Calculated properties

crystal  system  theory  remark  result
a free-standing (111) film of 8 cation layers cut from monoclinic (P21/c) HfO2  with 4 × (O replaced by 2 F) on each face per 49 Å² cell  r²SCAN+rVV10  the same calculation in HSE06 missed its lab check; the k-mesh can miss a band edge  depth of the bulk valence band maximum below the average of the two surface vacuum levels 9.95 eV
unsupported (-101) nanosheet comprising 8 cationic layers of m-Hf0.5Zr0.5O2 (P21/c)  alternating Hf/Zr planes, 1 extra O in peroxide form per face per 35 Å² cell  one-shot HSE06 on r²SCAN+rVV10 orbitals and geometries  not checked against measurements; the k-mesh can miss a band edge  surface ionization potential on the side where the vacuum level lies higher 8.15 eV; surface ionization potential on the side where the vacuum level lies lower 6.99 eV; higher-vacuum-level-side electron affinity 3.39 eV; E_vac − E_CBM on the side where the vacuum level is lower 2.23 eV; calculated bandgap energy (counting any surface states) 4.76 eV
isolated slab with 3 metal-atom layers built from bulk Fm-3m ZrO2 in the (111) orientation  adsorbates: none, symmetry: constrained  HSE06 on r²SCAN+rVV10 geometries  not checked against measurements; keeps its phase only while its symmetry is held; the k-mesh can miss a band edge  average ionization potential of the two surfaces 7.86 eV; Eea averaged over the two sides 2.60 eV; calculated bandgap energy (counting any surface states) 5.26 eV